{"compound": "gaseous AlCl(iPr-amd)", "system": "name: chloro(N,N'-diisopropylacetamidinato)aluminium", "method": "ωB97M-V//ωB97X-D3(BJ)", "remark": "not checked against measurements", "adiabatic electron affinity [eV]": 1.06}